Within r2SCAN+rVV10, SiH2I2 on Si0.5Ge0.5(100)-(2×1):Cl, one Cl on every dimer atom (associative (non-dissociative) adsorption at 0.82 nm⁻²) (remark: one random arrangement of the alloy; at best metastable, as a reacted form is lower in r2SCAN+rVV10) is found to have a nearest nonbonded approach of adsorbate I to surface Cl of 3.83 Å, a largest change in I–Si bond distance upon adsorption of 0.008 Å and a largest change in Si–H bond distance upon adsorption of 0.001 Å.